{"formula": "aqueous oxidation of the Ge-H bond of GeH(GeH3)2-H (a cluster model of germanium) by H2O2 with HF", "case": "3 further explicit waters, etchant at 1 mol/L, its parts already together, one-step oxidation", "xc": "ωB97M-V/SMD//B3LYP-D4", "remark": "this method missed its lab check; B3LYP-D4 and ωB97M-V disagree, so the saddle may be misplaced; probably too high, as this functional overestimates saddles with a long O-O bond; ωB97M-V's barriers for Ge and SiGe are far above those from measured etch rates", "gas-phase electronic energy term in the Gibbs free energy barrier ΔG‡ at 25 °C [kJ mol⁻¹]": 112.8, "implicit solvation contribution to the free energy barrier at 25 °C [kJ mol⁻¹]": -9.9, "zero-point energy contribution to the Gibbs free energy of activation at 25 °C [kJ mol⁻¹]": -8.5, "thermal enthalpy component of the free energy barrier at 25 °C [kJ mol⁻¹]": 1.7, "entropy term (-TΔS) of the free energy barrier at 25 °C [kJ mol⁻¹]": 49.8}
{"formula": "aqueous cleavage of the B-N bond of B(OH)2-NHB(NH2)2 (a cluster model of boron nitride) by F⁻", "case": "3 further explicit waters, etchant at 1 mol/L, associative path", "xc": "ωB97M-V/SMD//B3LYP-D4", "remark": "this method missed its lab check", "gas-phase electronic energy term in the Gibbs free energy barrier ΔG‡ at 25 °C [kJ mol⁻¹]": -16.3, "implicit solvation contribution to the free energy barrier at 25 °C [kJ mol⁻¹]": 17.2, "zero-point energy contribution to the Gibbs free energy of activation at 25 °C [kJ mol⁻¹]": 10.8, "thermal enthalpy component of the free energy barrier at 25 °C [kJ mol⁻¹]": -6.0, "entropy term (-TΔS) of the free energy barrier at 25 °C [kJ mol⁻¹]": 67.4}
{"formula": "Si–Si bond rupture in aqueous medium with OH⁻ as the etching species (silicon represented by the cluster SiH2F–SiH3)", "case": "3 further explicit waters, etchant at 1 mol/L, associative path", "xc": "ωB97M-V/SMD//B3LYP-D4", "remark": "this method missed its lab check; rough, as its top isn't a saddle", "gas-phase electronic energy term in the Gibbs free energy barrier ΔG‡ at 25 °C [kJ mol⁻¹]": -42.4, "implicit solvation contribution to the free energy barrier at 25 °C [kJ mol⁻¹]": 20.6, "zero-point energy contribution to the Gibbs free energy of activation at 25 °C [kJ mol⁻¹]": 9.0, "thermal enthalpy component of the free energy barrier at 25 °C [kJ mol⁻¹]": 1.1, "entropy term (-TΔS) of the free energy barrier at 25 °C [kJ mol⁻¹]": 47.8}
{"formula": "the aqueous cleavage of the Si-N bond of SiH2(NH2)-NHSiH3 (a cluster model of hydrogen-rich nitride or polysilazane) by water (helped by H3PO4)", "case": "3 further explicit waters, etchant at 1 mol/L, associative path", "xc": "ωB97M-V/SMD//B3LYP-D4", "remark": "this method missed its lab check; probably overstates the barrier, as another protonated group would leave first; ωB97M-V's Si-N barriers are far below those from measured etch rates", "gas-phase electronic energy term in the Gibbs free energy barrier ΔG‡ at 25 °C [kJ mol⁻¹]": 66.0, "implicit solvation contribution to the free energy barrier at 25 °C [kJ mol⁻¹]": -25.8, "zero-point energy contribution to the Gibbs free energy of activation at 25 °C [kJ mol⁻¹]": -8.4, "thermal enthalpy component of the free energy barrier at 25 °C [kJ mol⁻¹]": -3.4, "entropy term (-TΔS) of the free energy barrier at 25 °C [kJ mol⁻¹]": 5.9}
{"formula": "Si-N cleavage reaction in silicon nitride wet etching by aqueous H2F3⁻ (model cluster Si(OH)3-N(SiH3)2)", "case": "3 further explicit waters, etchant at 1 mol/L, associative path", "xc": "ωB97M-V/SMD//B3LYP-D4", "remark": "this method missed its lab check; ωB97M-V's Si-N barriers are far below those from measured etch rates", "gas-phase electronic energy term in the Gibbs free energy barrier ΔG‡ at 25 °C [kJ mol⁻¹]": -71.6, "implicit solvation contribution to the free energy barrier at 25 °C [kJ mol⁻¹]": 42.4, "zero-point energy contribution to the Gibbs free energy of activation at 25 °C [kJ mol⁻¹]": 15.2, "thermal enthalpy component of the free energy barrier at 25 °C [kJ mol⁻¹]": -4.3, "entropy term (-TΔS) of the free energy barrier at 25 °C [kJ mol⁻¹]": 68.5}
{"formula": "the aqueous cleavage of the Ga-As bond of Ga(OH)2(H2O)-AsH2 (a cluster model of GaAs) by HBr", "case": "3 further explicit waters, etchant at 1 mol/L, its parts already together, a path on which the metal first binds the new group", "xc": "ωB97M-V/SMD//B3LYP-D4", "remark": "this method missed its lab check; the metal has fewer neighbors than in many solids, so may react far more easily than its film; the metal may hold too few waters; ωB97M-V's barriers on metals are below measured ones", "gas-phase electronic energy term in the Gibbs free energy barrier ΔG‡ at 25 °C [kJ mol⁻¹]": 114.1, "implicit solvation contribution to the free energy barrier at 25 °C [kJ mol⁻¹]": -29.4, "zero-point energy contribution to the Gibbs free energy of activation at 25 °C [kJ mol⁻¹]": -11.3, "thermal enthalpy component of the free energy barrier at 25 °C [kJ mol⁻¹]": -3.4, "entropy term (-TΔS) of the free energy barrier at 25 °C [kJ mol⁻¹]": 8.7}
{"formula": "aqueous cleavage of the Si-C bond of Si(OH)3-CH2SiH3 (a cluster model of SiC or SiCO) by water (helped by NH3)", "case": "3 further explicit waters, etchant at 1 mol/L, associative path", "xc": "ωB97M-V/SMD//B3LYP-D4", "remark": "this method missed its lab check", "gas-phase electronic energy term in the Gibbs free energy barrier ΔG‡ at 25 °C [kJ mol⁻¹]": 124.0, "implicit solvation contribution to the free energy barrier at 25 °C [kJ mol⁻¹]": -58.4, "zero-point energy contribution to the Gibbs free energy of activation at 25 °C [kJ mol⁻¹]": 11.8, "thermal enthalpy component of the free energy barrier at 25 °C [kJ mol⁻¹]": -3.1, "entropy term (-TΔS) of the free energy barrier at 25 °C [kJ mol⁻¹]": 60.3}
{"formula": "aqueous Ge(GeH3)2(OH)-SiH3 + F⁻ reaction (Ge–Si cleavage, SiGe cluster model)", "case": "3 further explicit waters, etchant at 1 mol/L, direct path with no adduct", "xc": "ωB97M-V/SMD//B3LYP-D4", "remark": "this method missed its lab check; ωB97M-V's barriers for Ge and SiGe are far above those from measured etch rates", "gas-phase electronic energy term in the Gibbs free energy barrier ΔG‡ at 25 °C [kJ mol⁻¹]": 25.2, "implicit solvation contribution to the free energy barrier at 25 °C [kJ mol⁻¹]": 62.5, "zero-point energy contribution to the Gibbs free energy of activation at 25 °C [kJ mol⁻¹]": -5.7, "thermal enthalpy component of the free energy barrier at 25 °C [kJ mol⁻¹]": -2.1, "entropy term (-TΔS) of the free energy barrier at 25 °C [kJ mol⁻¹]": 60.9}
{"formula": "wet-etch step in which HF in water breaks the Ge-Si bond of the SiGe cluster model Ge(OH)2F-SiH3", "case": "3 further explicit waters, etchant at 1 mol/L, associative path", "xc": "ωB97M-V/SMD//B3LYP-D4", "remark": "this method missed its lab check; ωB97M-V's barriers for Ge and SiGe are far above those from measured etch rates", "gas-phase electronic energy term in the Gibbs free energy barrier ΔG‡ at 25 °C [kJ mol⁻¹]": 118.8, "implicit solvation contribution to the free energy barrier at 25 °C [kJ mol⁻¹]": 19.7, "zero-point energy contribution to the Gibbs free energy of activation at 25 °C [kJ mol⁻¹]": 0.5, "thermal enthalpy component of the free energy barrier at 25 °C [kJ mol⁻¹]": -0.7, "entropy term (-TΔS) of the free energy barrier at 25 °C [kJ mol⁻¹]": 54.0}
{"formula": "aqueous-phase hydrolysis of the Si-O linkage by water in the Si(OH)3-OSi(OH)3 cluster representing SiO2", "case": "4 further explicit waters, in pure water, associative path", "xc": "ωB97M-V/SMD//B3LYP-D4", "remark": "this method missed its lab check", "gas-phase electronic energy term in the Gibbs free energy barrier ΔG‡ at 25 °C [kJ mol⁻¹]": -9.4, "implicit solvation contribution to the free energy barrier at 25 °C [kJ mol⁻¹]": 2.7, "zero-point energy contribution to the Gibbs free energy of activation at 25 °C [kJ mol⁻¹]": 22.2, "thermal enthalpy component of the free energy barrier at 25 °C [kJ mol⁻¹]": -9.5, "entropy term (-TΔS) of the free energy barrier at 25 °C [kJ mol⁻¹]": 72.1}
{"formula": "the aqueous cleavage of the Si-F bond of SiH3-F by OH⁻", "case": "3 further explicit waters, etchant at 1 mol/L, associative path", "xc": "ωB97M-V/SMD//B3LYP-D4", "remark": "this method missed its lab check; rough, as its top isn't a saddle", "gas-phase electronic energy term in the Gibbs free energy barrier ΔG‡ at 25 °C [kJ mol⁻¹]": -23.4, "implicit solvation contribution to the free energy barrier at 25 °C [kJ mol⁻¹]": 9.3, "zero-point energy contribution to the Gibbs free energy of activation at 25 °C [kJ mol⁻¹]": 5.3, "thermal enthalpy component of the free energy barrier at 25 °C [kJ mol⁻¹]": 3.3, "entropy term (-TΔS) of the free energy barrier at 25 °C [kJ mol⁻¹]": 36.3}
{"formula": "the aqueous cleavage of the Si-O bond of Si(OSiH3)(OH)F-OSiH3 (a cluster model of SiO2) by HF with H3O⁺", "case": "3 further explicit waters, etchant at 1 mol/L, its parts already together, associative path", "xc": "ωB97M-V/SMD//B3LYP-D4", "remark": "this method missed its lab check", "gas-phase electronic energy term in the Gibbs free energy barrier ΔG‡ at 25 °C [kJ mol⁻¹]": 1.0, "implicit solvation contribution to the free energy barrier at 25 °C [kJ mol⁻¹]": -25.6, "zero-point energy contribution to the Gibbs free energy of activation at 25 °C [kJ mol⁻¹]": 17.4, "thermal enthalpy component of the free energy barrier at 25 °C [kJ mol⁻¹]": -2.5, "entropy term (-TΔS) of the free energy barrier at 25 °C [kJ mol⁻¹]": 62.6}